Calculated properties

monoclinic Ag2Al2SeS3 (C2, #5) | r2SCAN+rVV10 | magnetic moment 0.00 μB/atom
orthorhombic KLi2As (Pmmn, #59) | DFT (r2SCAN) | magnetic moment 0.00 μB/atom
HoTa3O9 (P21/m) | r2SCANh (remark: 4f moments left out) | magnetic moment 0.00 μB/atom
monoclinic LuSe2 (C2/m, #12) | DFT (r2SCAN) | magnetic moment 0.00 μB/atom
rhombohedral MgPt3Ga3 (R-3, #148) | DFT (r2SCAN) | magnetic moment 0.00 μB/atom
cubic Fe7Pt (Im-3m, #229) | DFT (r2SCAN) | magnetic moment 2.47 μB/atom
AgIn3As2S2 (P-4m2) | r2SCAN+rVV10 | magnetic moment 0.00 μB/atom
Hf3ZrC4 (Pm-3m) | DFT (r2SCAN) | magnetic moment 0.00 μB/atom
Y2Mo3Si4 (P21/c) | DFT (r2SCAN) | magnetic moment 0.00 μB/atom
Bi4TeS2 (R-3m) | r2SCAN+D4 | magnetic moment 0.00 μB/atom
brannerite-type MgV2O6 (C2/m, #12) | r2SCAN+U | magnetic moment 0.00 μB/atom
ZrNb2W (Fm-3m) | DFT (r2SCAN) | magnetic moment 0.00 μB/atom